Calculated properties

Formula & Space group & System & Theory & Remark & Highest zone-center phonon frequency [cm-1] \\
\hline
KAuI2 & P63/mmc & - & DFT-r2SCAN & without LO-TO splitting & 205 \\
PbCs2Cl2At2 & I4/mmm & at 1.5 gigapascals & PET-MAD-S 1.6 (machine-learned potential) & without LO-TO splitting & 169 \\
ScSeF & C2/m & under biaxial strain of +2.25% in the (001) plane & HSE06+D3 & without LO-TO splitting & 372 \\
cadmium tin diarsenide (CdSnAs2) & P-4m2 & under biaxial strain of +1.2% in the (001) plane & DFT-PBEsol & without LO-TO splitting & 214 \\
V2RuNiSn2 & I-42d & on the lattice of Ta2RuNiSn2 & DFT-PBEsol & without LO-TO splitting & 246 \\
IrBaSiO6 & P312 & - & DFT-r2SCAN & without LO-TO splitting & 750 \\
K2CsI3 & P-3m1 & - & WC & without LO-TO splitting & 122 \\
MoYGe & P4/nmm & - & DFT-HSE06 & doubtful; without LO-TO splitting & 264 \\
BaGeF4 & Amm2 & - & PET-MAD-S 1.6 (machine-learned potential) & without LO-TO splitting & 406 \\
Ga2AgLiS4 & I-4 & - & PET-MAD-S 1.6 (machine-learned potential) & without LO-TO splitting & 357 \\
AgGa2S3I & Cm & - & DFT-PBEsol & without LO-TO splitting & 357 \\
ZnCd4S2Se3 & R3m & +1% biaxial strain in the (0001) plane & DFT-r2SCAN & without LO-TO splitting & 292 \\
InGaPBi & P3m1 & - & DFT-r2SCAN & without LO-TO splitting & 320 \\
AuAg2MgBa & Imm2 & - & PET-MAD-S 1.6 (machine-learned potential) & without LO-TO splitting & 203 \\
PdLaSi & P-6m2 & uniaxial strain ε = +2.4% along [1-100] & PET-MAD-S 1.6 (machine-learned potential) & without LO-TO splitting & 270 \\
TaNbCo3Cu & R3m & +3% biaxial strain in the (0001) plane, other dimensions held & DFT-HSE06 & without LO-TO splitting & 381 \\